{"compound": "B2 PdCu", "space_group": "Pm-3m", "system": "(110) surface, 18.8 Å film", "method": "PET-MAD-S 1.6 (machine-learned potential)", "surface energy per unit area [J/m^2]": 1.7}
{"compound": "cubic Lu-Re-Ni-Al compound LuReNiAl (110)", "space_group": "F-43m", "system": "thickness t = 6.7 Å", "method": "PBEsol", "surface energy per unit area [J/m^2]": 1.7}
{"compound": "C40 tungsten disilicide (0001)", "system": "thickness t = 4.4 Å", "method": "PBE", "surface energy per unit area [J/m^2]": 2.1}
{"compound": "AgAlSSe", "space_group": "Cc", "system": "(010) surface, 8.2 Å film", "method": "PET-OMAD-S+D3(BJ) (machine-learned potential)", "surface energy per unit area [J/m^2]": 0.7}
{"compound": "millerite (nickel(II) sulfide)", "space_group": "R3m", "system": "(11-20) slab, thickness t = 4.7 Å", "method": "PBEsol", "surface energy per unit area [J/m^2]": 0.9}
{"compound": "rhombohedral tin lead silicide (Sn2PbSi)", "space_group": "R3m", "system": "(11-20) slab, thickness t = 4.5 Å", "method": "PBEsol", "surface energy per unit area [J/m^2]": 0.5}
{"compound": "monoclinic Pt-Pd compound PtPd (100)", "space_group": "C2/m", "system": "thickness t = 18.2 Å", "method": "PBE", "surface energy per unit area [J/m^2]": 1.5}
{"compound": "NbWSi4", "space_group": "Cmmm", "system": "(100) surface, 4.6 Å film", "method": "r2SCAN", "surface energy per unit area [J/m^2]": 2.1}